Simulation summary

(01-12) surface of α-AlF3 at its hexacoordinate site, reaction Al* + 3 F* + pyridine(g) → Al vacancy + AlF3(py)(g) (py = pyridine) at a top Al atom (originally bonded to 6 F), 1.92 nm² cell by HSE06-D3(BJ)//r2SCAN+rVV10 (remark: not checked against measurements) -> overall ΔE per removed atom 3.36 eV
Mo(110) with no preadsorbed species, band of the antisymmetric deformation of CH3 bonded to C (one mode per cell) at the reacting site before the step Et* + H* → C2H6 (earlier: C2H6 dissociates at a bond to H), 1.1 nm² cell by rev-vdW-DF2 (remark: not checked against measurements) -> integrated IR absorption intensity per cell, polarised along the surface normal 0.0 km/mol
Ta2N (tantalum heminitride) [P-31m, #162], P(i) center, most stable site, P takes a site of N and pushes that atom out, P next to 6 Ta, host N displaced off the lattice sites, P taken from PH3 with release of H2 by RPBE on rescaled r2SCAN geometries (remark: not checked against measurements; the lowest interstitial has a host atom off its site, which may take a high barrier to reach; in the undisturbed crystal it would dissolve less, bind to vacancies more strongly and perhaps move faster) -> solution energy without ZPE correction 2.48 eV, zero-point-corrected dissolution energy (zero-point term from r²SCAN) 2.34 eV
SiO2(101) (α-cristobalite, single SiOH: 4.9 nm⁻²), C atom (in a molecule with no bond to the surface; bonded to 3 H and C; one of 3 alike) of intact adsorbed AsEt3, coverage 0.61 per nm² by r2SCAN on r2SCAN+rVV10 geometries -> atoms-in-molecules (AIM) charge on C in the ground state 0.02 e, C Bader charge (core-hole state, incl. hole charge) -1.09 e, increase in the adsorbate's Bader electron population with the core hole (an overestimate of the charge transfer) 0.06, range of initial-state C 1s core-level shifts among like atoms (max − min) 0.09 eV
rutile germanium oxide, N(O)-V(O) associate, charge 0, spin 1/2, about C2v symmetry, nucleus: Ge with 5 O at 1.83 to 1.87 Å, with the most spin by PBEsol on HSE06 geometries (remark: this charge is never the stable one; the sign means little, as η is near 1) -> ⁷³Ge quadrupolar coupling constant 17.3 MHz
tetragonal SrTiO3 [I4/mcm], Hg on Ti's site, charge -1, spin 1/2, about C1 symmetry, nucleus: Hg with 6 O at 2.09 to 2.26 Å, part of the defect and with the most spin by DD-PBE0 on HSE06 geometries (remark: this charge is never the stable one; some of the distortion may be the host's own) -> Voronoi spin population of the atom 0.267 electrons
bare a-Al2O3, etch step NF3(g) → 2 F (each on 1 Al) + NF (on 2 Al and 2 O), with the surface's Al-O formed, and Al-O parted (NF3 breaking its N-F bond), 1.11 nm² cell by r2SCAN+rVV10 (remark: one patch of a glass that a learned potential made) -> scissile F–N bond length in the transition structure 1.61 Å
amorphous In-Ga oxide (In:Ga = 2:1), O atom (bonded to 3 In and 1 Ga; 2.47 Å from the defect) at interstitial H (charge -1; as H on metal; nearest metals In at 1.8 Å, In at 2.0 Å, In at 2.1 Å, Ga at 3.2 Å and In at 3.5 Å) by HSE06 on r2SCAN geometries (remark: such values missed their lab check; a learned potential made the glass; usually not the lowest form at this charge) -> ¹⁷O NMR quadrupolar coupling parameter C_Q -1.61 MHz
Ti(0001) with adsorbed TaCl5 and no other surface species or termination layer, coverage 0.84 per nm², reacted: split into TaCl3 (on Ti) and 2 × Cl (on Ti), 2 Ta-Cl bonds opened by vdW-DF2 (remark: the same calculation in r2SCAN+rVV10 missed its lab check; other products may be lower) -> reactive adsorption energy relative to the gas-phase molecule (negative = exothermic) -5.90 eV
the reaction Ru(cymene)(chd)* + O* → Ru(cyclo[C(CH(CH3)2)CHCHC(CH2)CHCH])(chd)* + OH* on Ru(0001) precovered with 7.5 O per nm², 1.59 nm² cell, chd: 1,3-cyclohexadiene, cymene: p-cymene by RPBE//rev-vdW-DF2 (remark: it binds differently on the clean surface; the clean surface's cell may differ in width) -> transition-state energy relative to that on the clean surface, both referenced to the gas phase 0.34 eV
antiparallel HfS2-on-ZrS2 bilayer along the AbC AcB → AbC BaC sliding path, sites lettered from the bottom, anions in capitals, strained to a common lattice by rev-vdW-DF2 (remark: not checked against measurements) -> ideal interlayer shear strength for sliding from AbC AcB stacking 263 MPa
the gas-phase protolysis GaF3 + CH3C(O)OH → Ga(CH3C(O)O)F2 + HF by PW6B95-D3(BJ)//ωB97X-D3(BJ) -> 298 K reaction enthalpy -60.4 kJ/mol
the reaction SiClI2* → SiI2* + Cl* on Si/Ti-terminated Ti5Si3(0001) by rev-vdW-DF2 (remark: not checked against measurements; the program warned about an electronic state) -> ΔE_r (each adsorbed species calculated separately) -1.47 eV
gaseous Ag(NH3), name: amminesilver by binary-encounter-Bethe (BEB) theory on G0W0 levels//ωB97X-D3(BJ) (remark: not checked against measurements) -> electron collisional ionisation rate coefficient in a Maxwellian plasma with kT_e = 2 eV 2e-15 m³/s, electron collisional ionisation rate coefficient in a Maxwellian plasma with kT_e = 3 eV 7.6e-15 m³/s, electron collisional ionisation rate coefficient in a Maxwellian plasma with kT_e = 5 eV 2.8e-14 m³/s, electron collisional ionisation rate coefficient in a Maxwellian plasma with kT_e = 10 eV 9.7e-14 m³/s
m-hafnium dioxide, N(O)-Ti(Hf) associate, charge +2, spin 1/2, on the O site with 3 Hf at a mean 2.08 Å, about C1 symmetry, nucleus: Hf with 7 O at 2.02 to 2.25 Å, 3.04 Å from the atom with the most spin by HSE06 (remark: hardly checked against measurements for such a metal; the isotropic part lacks core polarization) -> principal component of A(¹⁷⁷Hf) with the smallest absolute value 26.5 MHz, intermediate-magnitude principal value of the ¹⁷⁷Hf hyperfine tensor 26.9 MHz, principal component of A(¹⁷⁷Hf) with the largest absolute value 35.1 MHz
aqueous cleavage of the Si-C bond of Si(OH)2-CH2 in the ring Si(OH)2CH2(SiH2CH2) (a cluster model of SiC or SiCO) by HF2⁻, 3 further explicit waters, etchant at 1 mol/L, associative path by LC-ωPBE-D3(BJ)/SMD//B3LYP-D4 (remark: this method missed its lab check) -> Gibbs energy change ΔG for forming the prereaction complex from the separated reactants at 25 °C 18.4 kJ/mol, G_rel of the 1st TS (forming Si–F bond, 25 °C, zero at separated reactants) 64.5 kJ/mol, Gibbs free energy change for forming the intermediate adduct from the separated reactants at 25 °C 60.0 kJ/mol, second transition-state free energy at 25 °C for silicon–carbon bond cleavage with 2 hydrogen transfers, referenced to infinitely separated reactants 90.1 kJ/mol, relative Gibbs energy of the post-reaction complex (25 °C, separated reactants as zero) -151.9 kJ/mol
Pt(MeCp)Me3 adsorbed on GaN(0001), with NH2 on three in four of the top Ga atoms and NH3 on the rest, coverage 0.95 per nm², intact by ωB97M-V//r2SCAN+rVV10 (remark: not checked against measurements; the slab has an unscreened polarization field) -> binding energy to the surface (negative if bound) -0.69 eV
interstitial hydrogen close to the interface of SiO2 with the (1-100) face of 4H-SiC, 5.6 Å into the 4H-SiC from interface 2, bonded to 1 C at charge +1, bonded to 4 Si at charge -1, Fermi level at the VBM of 4H-SiC, against H2 molecules by HSE06 (remark: one site in one model; not checked against measurements) -> ΔE_f, charge state +1 0.63 eV, ΔE_f, charge state 0 3.01 eV, ΔE_f, charge state -1 4.16 eV
bixbyite In2O3 [Ia-3], N on O's site, charge +2, spin 1/2, about C1 symmetry, nucleus: In with 5 O at 2.11 to 2.23 Å and 1 N at 2.32 Å, 2.32 Å from the atom with the most spin by PBEsol on HSE06 geometries (remark: the isotropic part lacks core polarization) -> indium-115 isotropic HFC constant -94.3 MHz, ¹¹⁵In anisotropic HF coupling A_aniso (A∥ = A_iso + 2A_aniso) 2.65 MHz
HfO2 on Si(110) with an interfacial SiO2 layer, Si atom (bonded to 4 O at 1.58 to 1.68 Å; 2.8 Å from the defect's centre; 1.5 Å into the amorphous SiO2 from the SiO2/HfO2 interface nearest the channel's upper face) at an O vacancy (charge +2; 0.6 Å into the amorphous SiO2 from the SiO2/HfO2 interface nearest the channel's upper face) in a stack by HSE06 (remark: one small model of the interface; includes a wider rearrangement of the stack) -> Si IAO charge (ground state) 1.78 e
hexagonal La2O3 [P-3m1], Al on La's site, charge -1, Cs but nearly C3v symmetry by HSE06 at r2SCAN's lattice -> ⟨d(Al–O)⟩ over 4 O neighbors of the defect Al 1.794 Å
bare (111)-oriented iridium surface, ordered monolayer of the thiol C7H8S (R-SH → RS* + ½ H2, R = benzyl), 4.49 molecules per nm², 2 per cell by optB88-vdW on rev-vdW-DF2 geometries (remark: not checked against measurements; a thicker slab probably binds a little more strongly) -> reaction energy per molecule relative to the uncoated surface and gas-phase molecules (negative = favorable) -2.09 eV
gallium on the hafnium site near the interface of a-HfO2 on a-InGaZn4O7, 2.1 Å into the amorphous HfO2 from interface 2, at a site bonded to 8 O by HISS (remark: one site in one model; involves a charge at which the stack's own anions bond to each other; the same calculation in HSE06 missed its lab check) -> defect level (+2/+1) above E_V of a-InGaZn4O7 1.56 eV, defect level (+1/-1) above E_V of a-InGaZn4O7 2.34 eV
ZrSi2 (zirconium disilicide) [Cmcm, #63], unsupported nanowire of diameter 1.56 nm with its axis along [001], made, 42 atoms per repeat, as Zr14Si28 by r2SCAN (remark: not checked against measurements; partly reconstructed from the ideal cut) -> per-atom excess energy E_exc vs. bulk (0 K) 0.478 eV atom⁻¹, energy relative to bulk, normalised to the nominal surface area (T = 0 K) 1.79 J/m2